First-principles data

AuGaS2 (R-3m), on the lattice of AuAlS2 by HSE06 → calculated lowest direct bandgap 2.426 eV
Ba₂La₂S₃OCl₂ (Pm) by r2SCAN → calculated lowest direct bandgap 2.684 eV